Simulation summary

When tetragonal Ag3 Po2 in P-421m, tetragonal is calculated with r²SCAN, the formation energy from the elements is 0.03 eV per atom.
When MnFe5Al6 in Cmmm is calculated with r²SCAN, the formation energy from the elements is -0.27 eV per atom.
We ran r²SCAN on Ba2(O2)(OH)2 in P21/c and found that its formation energy from the elements is -1.97 eV per atom.
When tetragonal Co1 Fe1 N1 in P4mm, tetragonal is calculated with r²SCAN, the formation energy from the elements is 0.05 eV per atom.